DFT results

r2SCAN+rVV10 predicts that Si0.56Al0.17Ge0.16Zr0.11Ox glass (remark: a learned potential made the glass; this method failed its lab check; its conductivities tend to be low) has a Allen-Feldman thermal conductivity (600 K) of 0.948 W/(m K).
r2SCAN+rVV10 predicts that amorphous Al77Hf17Sr6 oxide (remark: a learned potential made the glass; this method failed its lab check; its conductivities tend to be low) has a Allen-Feldman thermal conductivity (100 K) of 0.420 W/(m K), a Allen-Feldman thermal conductivity (150 K) of 0.654 W/(m K), a Allen-Feldman thermal conductivity (200 K) of 0.840 W/(m K), a Allen-Feldman thermal conductivity (250 K) of 0.980 W/(m K), a Allen-Feldman thermal conductivity (400 K) of 1.22 W/(m K) and a Allen-Feldman thermal conductivity (500 K) of 1.30 W/(m K).
r2SCAN+rVV10 predicts that In0.42Sn0.27Ge0.18Si0.13Ox glass (remark: a learned potential made the glass; this method failed its lab check; its conductivities tend to be low) has a Allen-Feldman thermal conductivity (100 K) of 0.401 W/(m K), a Allen-Feldman thermal conductivity (150 K) of 0.521 W/(m K), a Allen-Feldman thermal conductivity (200 K) of 0.601 W/(m K), a Allen-Feldman thermal conductivity (250 K) of 0.656 W/(m K), a Allen-Feldman thermal conductivity (400 K) of 0.741 W/(m K) and a Allen-Feldman thermal conductivity (500 K) of 0.767 W/(m K).
r2SCAN+rVV10 predicts that amorphous Si53C47 at 2.259 g/cm³ (remark: a learned potential made the glass; this method failed its lab check; its conductivities tend to be low) has a Allen-Feldman thermal conductivity (100 K) of 0.419 W/(m K), a Allen-Feldman thermal conductivity (150 K) of 0.638 W/(m K), a Allen-Feldman thermal conductivity (200 K) of 0.784 W/(m K), a Allen-Feldman thermal conductivity (250 K) of 0.881 W/(m K), a Allen-Feldman thermal conductivity (400 K) of 1.02 W/(m K) and a Allen-Feldman thermal conductivity (500 K) of 1.06 W/(m K).